DFT results

* four-coordinate vacancy in HfO₂ at a relative chemical potential Δμ(O) of −2 eV: VASP (HSE06 single points, Freysoldt) ionic relaxation energy for the first excess electron 1.39 eV, first-electron optical trap depth 3.81 eV, E_bind 0.000 eV